DFT results

r2SCAN+rVV10 gives the reaction NH2* → NH* + H* (ligand's decomposition on a metal; following NH3 → NH2* + H) on clean tantalum (110) surface (1.23 nm² cell) a TS bond length of the N–H bond that is cleaved of 1.26 Å and a minimum possible magnitude of the imaginary frequency at the saddle point of 949 cm⁻¹.